gas-phase reaction between NiCl2 and GeH3 yielding NiCl and GeH3Cl by abstraction | ωB97X-D3(BJ) | Hirshfeld charge on the Ni in the first product: 0.33 e | Ge-Cl distance (new bond in the second product): 2.15 Å | Ge-Cl Mayer bond order (new bond in the second product): 1.01 | Hirshfeld charge on the Ge in the second product: 0.33 e